Computed values

| formula | space group | theory | remark | energy relative to the composition-weighted average of Fe3Al4 and Fe3In4 in their C2/m forms [meV per atom] |
|---|---|---|---|---|
| Fe9Al2In10 | C2 | HSE06 | doubtful: it includes the strain energy of another functional's geometry | 20.06 |